ZrTiAs2Te2 [Imm2] was studied in r2SCAN, where its formation energy equals -0.87 eV/atom.
orthorhombic BBr2C2La3 [Pnma] was studied in r2SCAN, where its mean interband ε2 from 800 to 2500 nm equals 15.
Within r²SCAN+U, Co3Pa(BO3)4 [C2] is found to have an energy above hull of 117 meV/atom, a density of 5.30 g/cm³ and a formation energy with spin-orbit coupling of -2.355 eV/atom.
orthorhombic As3GeKNa4 [Pnma] was studied in HSE06, where its computed band gap equals 1.09 eV.
Within r2SCAN, SrLa2Zn3 [P4/mmm] is found to have a plasma frequency of 3.38 eV, a rms Fermi velocity of 4.20 ×10⁵ m/s, a resistivity times mean free path of 19.6 ×10⁻¹⁶ Ω m², a lowest plasma frequency of 2.90 eV, a highest plasma frequency of 3.59 eV and a resistivity times mean free path along best axis of 17.2 ×10⁻¹⁶ Ω m².
Within r2SCAN, Au2Ga3Al [P-4m2] is found to have a states at the Fermi level per eV per atom of its element (Au 5d) of 0.066, a states at the Fermi level per eV per atom of its element (Ga 4s) of 0.091, a states at the Fermi level per eV per atom of its element (Ga 4p) of 0.31 and a states at the Fermi level per eV per atom of its element (Al 3p) of 0.26.
Within r2SCAN, tetragonal AlGe7Ti4 [I-4m2] is found to have a unscreened plasma energy of free electrons of 2.32 eV, a least unscreened plasma energy over polarisations of 1.39 eV, a lowest plasmon of 18.17 eV, a sunlight absorbed by an opaque piece of 44 %, a daylight through a 10 nm film of 15 % and a width of hyperbolic range of 0.00 eV.
monoclinic Au5Ge2Te7 [C2] was studied in r²SCAN+rVV10, where its states at the Fermi level equals 0.27 per eV per atom.